At the r2SCAN+rVV10 level, C4H10BClN2O [P-1] shows a number of 2p electrons per carbon atom in filled states of 2.8, an occupied C 2p band centre relative to the VBM of -4.21 eV, a number of 1s electrons per hydrogen atom in filled states of 0.7, an occupied H 1s band centre relative to the VBM of -4.32 eV, a number of 2p electrons per boron atom in filled states of 2.4 and an occupied B 2p band centre relative to the VBM of -2.57 eV. At the DFT-r2SCAN level, Ba3O6Sb2 [P-1] shows a number of 5p electrons per barium atom in filled states of 5.9, an occupied Ba 5p band centre relative to the VBM of -11.40 eV, a number of 5s electrons per antimony atom in filled states of 1.3, an occupied Sb 5s band centre relative to the VBM of -6.28 eV, a number of 5p electrons per antimony atom in filled states of 1.8 and an occupied Sb 5p band centre relative to the VBM of -3.22 eV. At the r2SCAN+rVV10 level, HfO6Rb2Sb2 [C2/m] shows a number of 5p electrons per antimony atom in filled states of 1.7, an occupied Sb 5p band centre relative to the VBM of -3.23 eV, a number of 2p electrons per oxygen atom in filled states of 5.1 and an occupied O 2p band centre relative to the VBM of -2.29 eV. According to r2SCAN+U, Ba2MoO6Sc [P4_2/mnm] has a number of 5p electrons per barium atom in filled states of 5.9, an occupied Ba 5p band centre relative to the VBM of -11.93 eV, a number of 3d electrons per scandium atom in filled states of 1.2, an occupied Sc 3d band centre relative to the VBM of -3.93 eV, a number of 4d electrons per molybdenum atom in filled states of 3.5 and an occupied Mo 4d band centre relative to the VBM of -4.87 eV. According to DFT-r2SCAN, BaHf2F10 [C2/c] has a number of 5p electrons per barium atom in filled states of 6.0, an occupied Ba 5p band centre relative to the VBM of -8.15 eV, a number of 5d electrons per hafnium atom in filled states of 1.4, an occupied Hf 5d band centre relative to the VBM of -2.73 eV, a number of 2p electrons per fluorine atom in filled states of 5.6 and an occupied F 2p band centre relative to the VBM of -1.56 eV. According to DFT-r2SCAN, Al3FeHfRh2Zr2 [Amm2] has a number of 5d electrons per hafnium atom in filled states of 3.0, a normalized first moment of the occupied Hf 5d projected density of states about EF of -2.61 eV, a number of 4d electrons per zirconium atom in filled states of 3.0, a normalized first moment of the occupied Zr 4d projected density of states about EF of -2.43 eV, a number of 3d electrons per iron atom in filled states of 6.9 and a normalized first moment of the occupied Fe 3d projected density of states about EF of -2.06 eV. At the DFT-r2SCAN level, Al5La2Zn3 [Ibam] shows a number of 5d electrons per lanthanum atom in filled states of 2.5, a normalized first moment of the occupied La 5d projected density of states about EF of -2.24 eV, a number of 4f electrons per lanthanum atom in filled states of 0.1, a normalized first moment of the occupied La 4f projected density of states about EF of -1.67 eV, a number of 3d electrons per zinc atom in filled states of 9.9 and a normalized first moment of the occupied Zn 3d projected density of states about EF of -7.77 eV. According to r2SCAN+rVV10, BaCu2GeSe4 [P3_121] has a number of 4p electrons per germanium atom in filled states of 2.2, a number of 4p electrons per selenium atom in filled states of 4.8 and an occupied Se 4p band centre relative to the VBM of -3.32 eV.